DFT results

1. In(101) on a fluorite-structured CeO2(110) substrate: r²SCAN+rVV10 with HSE06 band edges electron barrier 0.882 eV